- yttrium gold copper silicide (Y2AuCuSi2) in P-6m2, No. 187, neutral Cu-site vacancy, supercell of 24 atoms: HSE06 D(E) averaged from about 0.4 eV below to about 0.4 eV above E_F 0.251 states/eV per atom
- H2Cd2O3, 2D slab: HSE06 calculated widest gap in the density of states around E_F 2.454 eV, calculated occupied-unoccupied gap 2.454 eV
- SrZnGa2Sn intermetallic in Imm2, No. 44, (100)-oriented surface, 8.9 Å thick layer: HSE06 (remark: doubtful) D(E) averaged from about 0.2 eV below to about 0.2 eV above E_F 0.289 states/eV per atom
- tantalum ruthenium rhodium germanide (TaRuRhGe), slab cut parallel to the (100) plane, thickness t ≈ 8 Å: SCAN+rVV10 work function φ 4.73 eV
- hafnium zirconium copper silicide (HfZrCuSi4) in Cmcm, No. 63, (001)-oriented surface, 9.1 Å thick layer: HSE06 calculated band gap 0.00 eV
- wurtzite BP in P6_3mc, No. 186, Co at the B position, site fraction 1/24: PBEsol (remark: doubtful) calculated widest gap in the density of states around E_F 0.364 eV [lab value: undoped BP (F-43m): band gap = 2.1 eV (indirect)]
- Zr3RuLiZn in I4/mmm: PET-OMAD-S (machine-learned potential) Voigt–Reuss–Hill shear modulus 39.07 GPa, modulus of elasticity (Hill average) 104.4 GPa, max. Γ phonon freq. (computed cell) 398.5 cm⁻¹, mixing energy relative to Zr3RuZn2 and Zr3RuLi2 in the P4/mmm structure -31.58 meV/atom, isotropic Poisson ratio (VRH) 0.336, polycrystalline longitudinal sound velocity 4.735 km/s
- InGaTe3 in P21/c, (001) surface, 22.1 Å film: PBEsol surface energy per unit area 0.32 J m-2
- hafnium zirconium carbide (HfZr2C3), slab cut parallel to the (10-10) plane, film thickness ~11 Å, {211}-oriented with respect to the parent cubic axes, Si in place of the outermost C: HSE06 work function φ 4.20 eV
- BSiPN4 in R3, No. 146: DD-r2SCANH calculated widest gap in the density of states around E_F 7.061 eV, calculated occupied-unoccupied gap 7.061 eV
- Fe8CoPt5Ni2 in P1, close pair: EAM (force field) pair interaction energy E_int (negative values indicate attraction) -0.031 eV
- RbCoBiCl6 in P312: r²SCAN enthalpy of formation -1.37 eV/atom
- cadmium mercury oxide (Cd5HgO6) in C2/m, No. 12, Zn at the Cd position (site 2 of 3), site fraction 1/15: r²SCAN lattice parameter along the a axis 5.786 Å, unit cell dimension b 9.992 Å, unit cell dimension c 5.772 Å, average bond length at the dopant site (6 nearest neighbors) 2.225 Å, change in average atomic volume -1.294 %
- Ca5Zn2Al intermetallic in Fmmm, No. 69, neutral Al-on-Zn antisite, supercell of 32 atoms: vdW-DF3-opt2 D(E) averaged from about 0.4 eV below to about 0.4 eV above E_F 0.896 states/eV per atom
- Ba2AgGa3 in Fmmm, K substituting for Ba (next to 2 Ag and 10 Ga), 1 in 8: r²SCAN substitutional energy 1.39 eV
- cesium lead iridium hydride (CsPbIrH6) in P3m1, No. 156: r²SCAN lattice parameter along the a axis 5.155 Å, unit cell dimension c 6.131 Å
- ordered In0.625Ga0.375Se0.5S0.5 in P3m1, No. 156, neutral In-site vacancy (site 1 of 5), 48-atom host supercell, chemical potentials taken from the elemental phases: MACE-MPA-0+D3(BJ) (machine-learned potential) defect formation enthalpy ΔH_f 1.96 eV
- titanium niobium germanide (TiNbGe) in I4/mmm, No. 139, (100)-oriented surface, 11.2 Å thick layer: LDA (remark: doubtful: it includes the strain energy of another functional's geometry) surface energy per unit area 2.48 J m-2
- W3Cr2 intermetallic in P4/mmm, No. 123, (101)-oriented surface, 11.9 Å thick layer: HSE06 calculated band gap 0.00 eV
- CsKNa2Te2 in C2/m, Hg substituting for Na, 1 in 8: r²SCAN substitutional energy 1.88 eV
- calcium manganese fluoride (CaMnF6) in Fm-3m, No. 225: PET-OMat-S (machine-learned potential) V/N 17.3 Å³ per atom
- Al4In2As3Sb3 in P1, No. 1, Sn at the As position (next to 3 Al and 1 In), site fraction 1/6: MS2 calculated widest gap in the density of states around E_F 0.510 eV, calculated occupied-unoccupied gap 0.000 eV
- Ti8Ta2Rh in P-1, Nb substituting for Ti (next to 1 Rh, 1 Ta and 9 Ti), 1 in 24: r2SCAN+rVV10 (remark: doubtful: it includes the strain energy of another functional's geometry) substitutional energy 0.16 eV
- Ru3Ir2NiAl2 intermetallic in P4/mmm, No. 123, (110)-oriented surface, 7.7 Å thick layer: r2SCAN+rVV10 work function φ 5.13 eV